Computed values

epsilon-iron monosilicide(221)
functional: r2SCAN meta-GGA
surface energy: 2.26 J/m2

Ba24PaZr2TcO32 (space group P4/mmm)
functional: r2SCAN meta-GGA
volume: 21.1 Å³/atom

Tl3SbTe3 (space group P2_13)
functional: r²SCAN+rVV10
mean surface energy of the equilibrium shape: 0.32 J/m²
share of the equilibrium shape on its main form of face: 40 %
flatness of the equilibrium shape: 1
elongation of the equilibrium shape: 1
sphericity of the equilibrium shape: 0.95
formation energy of a 5 nm particle: -0.191 eV per atom

trizirconium tetranitride (Zr3N4) (space group I4/mmm)
functional: r2SCAN meta-GGA
formation energy: -1.57 eV/atom

Hg3Zn3Se4S2 (space group Fdd2)
functional: r²SCAN+rVV10
shear modulus: 21 GPa
Young's modulus: 56 GPa

GdBi5MnGe5Te15(203) (space group Cm)
functional: r²SCAN+rVV10
surface energy: 0.42 J/m2

KLi3In4Te8 (space group P-4), (110) surface
functional: r²SCAN+rVV10
surface energy: 0.33 J/m2

TlDy15O23(O2) (space group P1)
functional: r2SCAN meta-GGA
Young's modulus: 165 GPa

Hf-Ni-Zn compound HfNi12Zn3 (space group Im-3m)
functional: r2SCAN meta-GGA
density: 9.81 g/cm³
energy above competing phases: 24 meV/atom
cohesive energy: 4.36 eV/atom
states at Fermi level: 0.54 per eV per atom

V9Hg2B16 (space group R-3m)
functional: r2SCAN meta-GGA
volume: 8.9 Å³/atom

EuMgHg10Se4S8 (space group P1)
functional: r²SCAN+rVV10
shear modulus: 12 GPa
Young's modulus: 32 GPa

zinc indium gallium sulfide Zn5In4Ga4S17 (space group I-4)
functional: r²SCAN+rVV10
bulk modulus: 49 GPa

ThB2O5 (space group P321)
functional: PBE0
formation energy: -3.05 eV/atom

Cu9Sb3BTe12 (space group R3)
functional: r2SCAN meta-GGA
magnetic moment: 0.00 μB/atom

Ni-Bi compound NiBi3 (space group Pnma)
functional: revTPSS
magnetic moment: 0.00 μB/atom

sodium strontium oxide Na2Sr7O8 (space group R-3m)
functional: HSE06 hybrid DFT
calculated band gap: 4.91 eV